{"compound": "C10H11ClN3O4P", "space_group": "P-1", "method": "r2SCAN+rVV10", "heat of formation [eV/atom]": -0.3}
{"compound": "V6Ga2N", "space_group": "I4/mmm", "method": "r²SCAN", "heat of formation [eV/atom]": -0.5}
{"compound": "Ho2Au5F21", "space_group": "P-1", "method": "r²SCAN", "heat of formation [eV/atom]": -2.1}
{"compound": "Sc8ZnGa2", "space_group": "C2/m", "method": "r²SCAN", "heat of formation [eV/atom]": -0.3}
{"compound": "Ag2HgSiTe4", "space_group": "I-42m", "method": "r2SCAN+rVV10", "heat of formation [eV/atom]": -0.1}
{"compound": "Ba2PdCuAl6", "space_group": "R-3m", "method": "r²SCAN", "heat of formation [eV/atom]": -0.4}
{"compound": "C16H13BN2", "space_group": "P2_1", "method": "r2SCAN+rVV10", "heat of formation [eV/atom]": -0.1}
{"compound": "VOF3", "space_group": "Pna2_1", "method": "r2SCAN+rVV10", "heat of formation [eV/atom]": -2.9}